MACE-MPA-0+D3(BJ) (machine-learned potential) run on 3R-MoS₂ (space group #160) finished: lowest zone-center optical phonon frequency (negative if imaginary) = 290.4 cm^-1
PET-MAD-S 1.6+D3(BJ) (machine-learned potential) run on trigonal Se (space group #154), biaxially strained by +0.8% in the (0001) plane (remark: doubtful: it relaxed to a cell whose proportions differ from the given one's by over 8%) finished: lowest zone-center optical phonon frequency (negative if imaginary) = 91.56 cm^-1
r²SCAN+D3(BJ) run on cubic AlP, ε_[110] = -1.5%, uniaxial finished: lowest zone-center optical phonon frequency (negative if imaginary) = 446.3 cm^-1
SevenNet-l3i5 (machine-learned potential) run on Al₃P₃N₈ (space group #174) finished: lowest zone-center optical phonon frequency (negative if imaginary) = 142.6 cm^-1
MACE-MPA-0 (machine-learned potential) run on ordered RuSn₀.₅Si₀.₅ (space group #4) finished: lowest zone-center optical phonon frequency (negative if imaginary) = 106.2 cm^-1
GFN1-xTB (tight binding) run on 413 MAX phase Ti₄AlN₃, biaxially strained by +2% in the (0001) plane finished: lowest zone-center optical phonon frequency (negative if imaginary) = 58.54 cm^-1
PET-OMat-S (machine-learned potential) run on PbGeSSe (space group #25) finished: lowest zone-center optical phonon frequency (negative if imaginary) = -98.48 cm^-1
rVV10 run on GeS, free-standing 2D crystal finished: lowest zone-center optical phonon frequency (negative if imaginary) = 85.80 cm^-1
DFT (PBEsol) run on Sn2GeSiO8 (space group Cmmm), -2.4% uniaxial strain along [001] finished: lowest zone-center optical phonon frequency (negative if imaginary) = 118.6 cm^-1, average ε_∞ = 4.269, directionally averaged long-wavelength refractive index = 2.066
DFT (PBE) run on InN (space group F-43m), -2.4% biaxial strain in the (001) plane finished: lowest zone-center optical phonon frequency (negative if imaginary) = 439.4 cm^-1
MACE-MPA-0+D3(BJ) (machine-learned potential) run on β-Sn₃N₄ (space group #176) finished: lowest zone-center optical phonon frequency (negative if imaginary) = -79.51 cm^-1
DFT (PBE) run on RuFeTe2Se2 (space group P2/m), +0.5% biaxial strain in the (100) plane (remark: doubtful) finished: lowest zone-center optical phonon frequency (negative if imaginary) = 107.8 cm^-1
PET-OMat-S (machine-learned potential) run on Fe-Co-Pt-Ni compound Fe₅Co₃PtNi (space group #38) finished: lowest zone-center optical phonon frequency (negative if imaginary) = 96.03 cm^-1
DFT (LDA) run on sulvanite-type Cu₃NbS₄ finished: lowest zone-center optical phonon frequency (negative if imaginary) = 89.31 cm^-1
PET-OMat-S (machine-learned potential) run on Ni5AgSn2 (space group Amm2) finished: lowest zone-center optical phonon frequency (negative if imaginary) = 71.01 cm^-1
SevenNet-0 (machine-learned potential) run on Al₃B₅C (space group #38) finished: lowest zone-center optical phonon frequency (negative if imaginary) = -131.3 cm^-1
GFN1-xTB (tight binding) run on TiN (titanium nitride), biaxially strained by -1.5% in the (001) plane finished: lowest zone-center optical phonon frequency (negative if imaginary) = 247.1 cm^-1
SevenNet-l3i5 (machine-learned potential) run on Li₆AsPO₈ (space group #195) finished: lowest zone-center optical phonon frequency (negative if imaginary) = 85.57 cm^-1
SevenNet-l3i5 (machine-learned potential) run on CdFeO₂ (cadmium iron oxide) (space group #123) finished: lowest zone-center optical phonon frequency (negative if imaginary) = -197.3 cm^-1
DFT (PBEsol) run on PbSnSSe (space group #25), [010], [100] shear strain component = +4.5% finished: lowest zone-center optical phonon frequency (negative if imaginary) = 29.59 cm^-1
DFT (PBEsol) run on ordered Ge₁.₅Si₁.₅N₄ (space group #166) finished: lowest zone-center optical phonon frequency (negative if imaginary) = 218.8 cm^-1, average ε_∞ = 5.989, directionally averaged long-wavelength refractive index = 2.447, optical birefringence (extraordinary minus ordinary) = 0.046
SevenNet-0 (machine-learned potential) run on YScInN₃ (yttrium scandium indium nitride) (space group #44) finished: lowest zone-center optical phonon frequency (negative if imaginary) = 120.3 cm^-1
MACE-MPA-0 (machine-learned potential) run on Y2HfTiO7 (space group Cm) finished: lowest zone-center optical phonon frequency (negative if imaginary) = 93.37 cm^-1
DFT (PBE) run on In2O3 (space group R3m) finished: lowest zone-center optical phonon frequency (negative if imaginary) = 88.07 cm^-1